Computed values

[AM05] Mg3Y3LuCo2 in Pm (remark: doubtful: it includes the strain energy of another functional's geometry): E_mix (ref. Mg3Y4Co2 and Mg3Lu4Co2, both P2/m) = -0.398 meV per atom